Calculated properties

Q: What does PET-OMat-S (machine-learned potential) give for Sr₄Ca₄MgAg₃ (#1) (remark: doubtful: the cell and its end members may not have kept one structure)?
A: The E_mix (ref. SrCaAg and SrCaMg, both C2/m) is 1.506 meV/atom.

Task: estimate the PET-OMat-S (machine-learned potential) result for Sr₂Ca₂MgAg (#2) (remark: doubtful: the cell and its end members may not have kept one structure).
Answer: E_mix (ref. SrCaAg and SrCaMg, both C2/m) 3.286 meV/atom